First-principles data

compound; symmetry; theory; remark; energy relative to the P2/m order [meV/atom]
Pt2SSe3; #11; SevenNet-l3i5 (machine-learned potential); doubtful: it includes the strain energy of another functional's geometry; -3.081
Sn2GeSiO8; #1; PBE; doubtful: it includes the strain energy of another functional's geometry; -12.56
Hf2TaNbC4; #65; PBEsol; doubtful: it includes the strain energy of another functional's geometry; 20.29
YSc2N3; P21/m; PBEsol; -; -17.33